According to DFT-HSE06, monoclinic Al4N3Sb in P21, no. 4 has a mean distance between the nitrogen site and the 4 closest atoms of 1.919 Å.